Simulation summary

formula  system  functional  remark  lowest-energy charge state over the entire Si$_{0.75}$Ge$_{0.25}$ bandgap [e]
normal Si-Si bond near the SiO$_{2}$/Si$_{0.75}$Ge$_{0.25}$(001) interface (relaxed Si$_{0.75}$Ge$_{0.25}$)  0.5 Å into the Si0.75Ge0.25 from interface 1, at a site bonded to 1 Ge + 1 O + 2 Si  HISS  one site in one model; shallow levels aren't counted  0.00